Computed values

With r²SCAN+rVV10, we obtain for the etch step (*Si)2(*SiI)SiI + I2(g) → (*Si)(*SiI)SiI2 + *SiI (I2 breaking the Si-Si back bond) on (2×1) Si(100) with one iodine atom chemisorbed on each atom of the surface dimers (1.18 nm² cell) (remark: a ligand bridges two atoms, which the equation doesn't show; includes the strain of a crowded layer) a zero-point correction to the reaction energy (from the separated reactants to the product) of 0.01 eV. With r²SCAN+rVV10, we obtain for the reaction Si3H8(g) → SiH(SiH3)2* + H* (dissociative adsorption; SiH(SiH3)2 goes to the Ge atom and H to the Si atom) at neighbouring atoms of two dimers in one row (bare Si and bare Ge) on 2×1 reconstruction of the clean Si(001) surface (2.36 nm² cell) (remark: a state with two lone dangling bonds may have a lower, spin-polarized form) a zero-point correction to the reaction energy (from the separated reactants to the product) of 0.04 eV.